Simulation summary

According to PBEsol, a single P adatom on bare GaN(10-10) (remark: the same calculation in r2SCAN+rVV10 missed its lab check on barriers) has a minimum activation energy for surface diffusion by hopping of 1.178 eV.
According to RPBE, a sulfur adatom on silver (111) (remark: the same calculation in r2SCAN+rVV10 missed its lab check on barriers) has a minimum activation energy for surface diffusion by hopping of 0.188 eV.
At the r²SCAN level, an indium-on-phosphorus antisite in InP (μ_tot(q = 0) = 2 μB, μ_tot(q = -1) = 1 μB) (remark: such barriers missed their lab check, and real ones can be far lower) shows an activation barrier for capture of an electron at charge 0, Marcus model of 0.00 eV and a Marcus barrier for hole capture in charge state -1 of 0.36 eV.
According to LAK on r2SCAN geometries, a Ga atom (bonded to 4 O at 1.79 to 1.93 Å) in amorphous In-Ga-Zn oxide (In:Ga:Zn = 3:2:1) (defect-free, quenched sample 6) (remark: such values missed their lab check; a learned potential made the glass) has a ⁷¹Ga C_Q of 20.9 MHz.
At the r2SCAN-D4//ωB97X-D3(BJ) level, the homogeneous gas-phase protolytic reaction between WOClI3 and HI producing WOI4 and HCl (remark: the same calculation in ωB97M-V missed its lab check on activation energies) shows a ΔH‡ (298 K, singlet path, vs. separated reactants) of 36.8 kJ mol⁻¹.
At the rev-vdW-DF2 level, SiH3N(CH3)2 on the Co/Si-terminated CoSi(100) surface at an initial Si adatom coverage of 13.7 nm⁻² (in-plane cell area 1.17 nm²) (remark: this method missed its lab check on clean surfaces; an adsorbed state may be short-lived; it may split as it lands; it binds differently on the clean surface) shows a ΔE_ads relative to the clean surface (positive = weaker adsorption) of 1.08 eV.
According to r2SCAN+rVV10, a surface W atom (bonded to 10 W, and to Br of the adsorbate; level with the adsorbate-free surface's top heavy atom; one of 4 alike) beside reacted TiBr4 (split into Br2Ti (on W) and 2 × Br (on W)) on pristine tungsten (110) substrate (θ = 0.88 nm⁻²) (remark: other products may be lower) has a shortest W–W bond of 2.68 Å, a d_max(W–W) of 3.21 Å and a substrate–adsorbate bond distance d(W–Br) of 2.66 Å.
According to RPBE on r2SCAN+rVV10 geometries, a shorted capacitor of tetragonal (P4mm) PbTiO3 (001) on SrO-ended SrRuO3(001) and under Ir(001) (17 cation planes thick, ending in TiO2, cubic perovskite SrRuO3 and fcc Ir strained to fit the film, abrupt single-domain model, polarized away from the top interface) (remark: the same calculation in HSE06 missed its lab check; carriers spilled into the film in r2SCAN+rVV10, so barriers and fields reflect a pinned band edge, not the interface) has an electron SBH at the interface on the tail side of the polarization vector of 0.43 eV, an electron barrier height for polarization directed toward the interface of -0.34 eV, a hole injection barrier at the electrode from which the polarization points away of 1.31 eV and a φBp at the interface where P points from the film into the electrode of 2.08 eV.
At the PBEsol (partly with r2SCAN force constants) + T-matrix and Boltzmann transport level, phosphorus replacing selenium in ZnSe (charge state -1, free-carrier scattering neglected, defect concentration 1 × 10²⁰ cm⁻³, T = 300 K, RTA) (remark: the same calculation in r2SCAN missed its lab check on dopants that give free carriers; the defect's scattering is probably a little low) shows a frequency below which phonons contribute 50% of κL of 1.2 THz and a MFP below which phonons contribute 50% of the lattice thermal conductivity of 190 nm.
According to r2SCAN ΔSCF on r2SCAN+rVV10 geometries, a Cl atom (bonded to Zr; one of 4 alike) of intact adsorbed ZrCl4 on low quartz SiO2(10-10) with 7.6 vicinal hydroxyls per nm² (θ = 0.76 nm⁻²) (remark: not checked against measurements) has a Cl 2p3/2 XPS chemical shift referenced to the Cl atom bonded to Zr in the free ZrCl4 molecule of -1.24 eV, a Cl 2p3/2 CLS in the initial-state approximation, relative to Cl bonded to Zr in isolated ZrCl4 molecules of -0.49 eV and a final-state relaxation contribution to the Cl 2p3/2 chemical shift from chlorine bonded to zirconium in the free ZrCl4 molecule of -0.75 eV.
According to r2SCAN+rVV10, the etch step CH3F(g) → CH3 (on 2 Cu) + F (on 2 Cu) (CH3F breaking its C-F bond) on bare copper (110) facet (surface area of 1.08 nm² per cell) (remark: its electronic state is in doubt) has a difference in zero-point energy between the transition state and the adsorbed state (TS minus adsorbed) of -0.14 eV and a ZPE correction to ETS (referenced to separated reactants) of -0.11 eV.
At the r2SCAN on HSE06 geometries level, rhenium replacing silicon in zinc blende Si0.5Ge0.5 (No. 216) (an ordered alloy, charge 0, spin 1/2, about D2d symmetry, nucleus: Si with 4 Ge at 2.40 to 2.41 Å, 3.93 Å from the atom with the most spin, mean of 8 alike) (remark: the isotropic part lacks core polarization) shows an isotropic HFCC of ²⁹Si of -26.5 MHz and an A_dip(²⁹Si) (A∥ = A_iso + 2A_dip) of -2.67 MHz.
According to LDA, layered hexagonal AlN alloyed with Zn and Sn (25% and 25% of the cation sublattice, respectively), flat layers imposed (fully relaxed Al24Zn12Sn12N48 supercell, one special quasi-random structure) (remark: not checked against measurements) has an a-axis lattice constant of 3.389 Å and a cell parameter c of 4.487 Å.
At the r²SCAN level, carbon replacing arsenic paired with tellurium replacing arsenic in GaAs (charge 0, Cs symmetry, local vibrational mode: the highest of 3, mainly a stretch of Ga-C) shows a fractional contribution of the defect's carbon atom to the kinetic energy of the mode of 0.93, a fraction of the mode's kinetic energy on a Ga atom 2.03 Å from the defect's C atom of 0.04 and an angular deviation from ⟨111⟩ of the motion of the carbon atom in the defect of 24 deg.
At the HSE06 level, yttrium replacing zirconium paired with hydrogen at an interstitial site in ordered Hf0.5Zr0.5O2 (No. 7) (polar orthorhombic phase, Hf and Zr in alternate (001) planes, charge -1, spin 1/2, about C1 symmetry, nucleus: Hf with 7 O at 2.04 to 2.28 Å and 1 H at 2.40 Å, 3.38 Å from the atom with the most spin) (remark: this charge is never the stable one) shows a net spin within the atom's Voronoi cell of 0.028 electrons and a d-projected spin magnetization within the atom's PAW sphere of 0.028 electrons.
At the HSE06 ΔSCF on r2SCAN geometries level, a Ga atom (neighbours O at 1.75, 1.76 and 1.79 Å; nearest metal Ga at 2.95 Å; 2.86 Å from the defect) at an O vacancy (charge +2; the missing O was bonded to 2 Ga and 1 Zn; nearest metals Zn at 2.0 Å, Ga at 2.2 Å, Ga at 2.9 Å, Zn at 3.3 Å and Ga at 3.5 Å) in amorphous Ga-Zn oxide (Ga:Zn = 1:1) (remark: not checked against measurements; a learned potential made the glass; without the cell's charged background, about 0.2 eV higher per unit of positive charge) shows a gallium 2p core-level binding energy minus its mean value in the film without defects of 1.28 eV.
According to ωB97X-D3(BJ), the exchange reaction RuF5(g) + Al(CH3)2Cl(g) → RuClF4(g) + Al(CH3)2F(g) has a reacting Ru-F bond length in reactant 1 of 1.83 Å, a Mayer bond order in reactant 1 of the Ru–F bond involved in the reaction of 0.89, a Hirshfeld partial charge on the Ru atom of the first reactant of 1.02 e, an Al–Cl bond length (reacting bond, second reactant) of 2.11 Å, a Mayer bond index for the Al-Cl bond that reacts in the second reactant of 1.14 and a Hirshfeld atomic charge q(Al) in the second reactant of 0.58 e.
According to RPBE//rev-vdW-DF2, the reaction SiH4* + F* → SiH3* + HF* on Rh(111) precovered with 11.9 F per nm² (in-plane cell area 1.01 nm²) (remark: not checked against measurements; it may split as it lands; an adsorbed state may be short-lived) has a reaction energy with each species adsorbed separately of -1.77 eV.
According to a mean-field microkinetic model on r2SCAN+rVV10//rev-vdW-DF2 (worse than guessing on published processes), thermal ALD of Ni2Al3 on Al-terminated Ni2Al3(10-11) from Ni(Me-amd)2, then Al(N(CH3)2)3, then H2 (doses: 10 Pa for 2 s then 100 Pa for 10 s then 100 Pa for 10 s, with 5 s purges, Me-amd: N,N'-dimethylacetamidinate) (remark: this model missed its lab check; growth from the precursor alone may be false; the precursor already loosens a ligand as it lands; the model has no sink for the precursor's carbon, so any that stays limits growth; saturation is unsure, as dense layers rebuild the surface; unlimited, CVD-like growth from an endless supply of gas, off the film's composition, with solid C favoured; not yet steady) has a net number of Al atoms deposited per unit area per cycle at 300 °C of 0.00 atoms/nm² and a net number of Ni atoms deposited per unit area per cycle at 300 °C of 1800 atoms/nm².
At the RPBE//rev-vdW-DF2 level, the reaction SiH3N(CH3)2* → SiH2N(CH3)2* + H* on Ni/Si-terminated NiSi(111) precovered with 3.5 N(CH3)2 per nm² (1.16 nm² cell) (remark: the barrier may be far too high, as the path may not begin at the reactant's lowest pose; getting through the layer probably has a higher barrier) shows an ETS relative to the gas-phase reactant of 1.87 eV.
According to r2SCAN on HSE06 geometries, Hf on Zr's site next to Ti on Zr's site in monoclinic ZrO2 (P21/c) (charge -1, spin 1/2, about C1 symmetry, nucleus: Zr with 7 O at 2.06 to 2.29 Å, 3.43 Å from the atom with the most spin) (remark: hardly checked against measurements for such a metal; the isotropic part is numerically unsure by about 3 MHz; the isotropic part lacks core polarization; in a test radical the isotropic part was over 25% off the all-electron value) has a ⁹¹Zr isotropic hyperfine coupling constant of -3.57 MHz.
According to HSE06 on r2SCAN geometries, a Ga atom (bonded to 4 O; 3.21 Å from the defect) at interstitial H (charge -1; as a hydroxyl; nearest metals In at 2.4 Å, In at 2.7 Å, In at 2.7 Å, In at 3.0 Å and Ga at 3.2 Å) in amorphous multicomponent oxide with In, Ga and Zn cations in a mole ratio of 3:1:1 (remark: such values missed their lab check; a learned potential made the glass; the structure isn't a minimum in HSE06; it may ionize in a larger cell; metals trap two of the electrons, and in HSE06 such forms are almost never as stable as charge +1; the sign means little, as η is near 1) has a ⁷¹Ga C_Q of -20.6 MHz.
At the r2SCAN on r2SCAN+rVV10 geometries level, one H2 molecule in amorphous H12Si108 (a-Si:H, 10 at.% H) (at one cell's bottleneck, in a ring of 13 Si atoms, centred 1.4 Å from the nearest atom of the undisturbed glass, closest contact H to H 1.62 Å) (remark: not checked against measurements; a learned potential made the glass; for the intact gas, which may also react with the glass) shows an energy barrier for permeation from the gas phase to the highest saddle point on the most favourable path through the glass of 0.95 eV and a diffusion barrier (highest point on the lowest-barrier path through the glass, relative to the lowest-energy site) of 0.86 eV.
At the HSE06 level, interstitial H near the interface of SiO2 on 4H-SiC(11-20) (1.5 Å into the 4H-SiC from interface 1, bonded to 1 C + 1 Si at charge +1, bonded to 2 Si at charge -1) (remark: one site in one model; a metastable level; this method missed its lab check; includes rebonding) shows a vertical transition level for charge +1 to 0 above the VBM of 4H-SiC of 3.13 eV, a reorganization energy in the final charge state, q = +1 → 0 of 1.01 eV, a vertical transition level for charge 0 to +1 above the VBM of 4H-SiC of 0.94 eV, a reorganization energy in the final charge state, q = 0 → +1 of 1.18 eV and a ΔQ = (Σ mi ΔR_i²)^½ between charge states +1 and 0 of 2.7 amu^½ Å.